With PET-OMat-S (machine-learned potential), we obtain for tin cadmium mercury sulfide (Sn₂CdHgS₄) (P2/m, monoclinic) (remark: doubtful: the cell and its end members may not have kept one structure) a mixing enthalpy with respect to P3̄m1 SnHgS₂ and P3̄m1 SnCdS₂ of 108.0 meV atom⁻¹.